r2SCAN run on Sn4PtS8Se2 in Cm, P substituting for Se (site 2 of 2), 1 in 4 finished: net spin moment of the cell = 1 μB, largest spin moment on one atom = 0.273 μB